When CdIn2S4 (Fd-3m) is measured, the highest zone-centre phonon is 366 cm⁻¹ (spinel, single crystal, Raman, A1g mode). Calculations on CdIn2S4 (Fd-3m) with GGA-PBEsol (remark: without LO-TO splitting) yield a highest Γ-point phonon frequency of 351 cm^-1.